Calculated properties

crystal & symmetry & system & method & mean radial shift ⟨Δr⟩ of the defect's first neighbours (negative if inward) [Å] & displacement d_max of the most displaced host atom [Å] \\
\hline
tetragonal Ga3P2As & P-4m2, no. 115 & neutral vacant As site, supercell of 24 atoms & PBEsol & -0.207 & 0.813 \\
rhombohedral Ge3Si & R3m, no. 160 & neutral Ge antisite on the Si site, supercell of 28 atoms & PBEsol & 0.041 & 0.041 \\